Computed values

| Compound | Space group | Theory | Result | experiment |
|---|---|---|---|---|
| calcite-type ferric borate | R$\bar{3}$c | r2SCAN+U | density 4.23 g/cm³; energy above competing phases -28 meV/atom | density 4.28 g/cm³ (trigonal, 298 K, X-ray density) |
| FeBaN$_2$ | I$\bar{4}$2d | r2SCAN | density 6.07 g/cm³; energy above competing phases 131 meV/atom; cohesive energy 4.51 eV/atom; states at Fermi level 0.39 per eV per atom | - |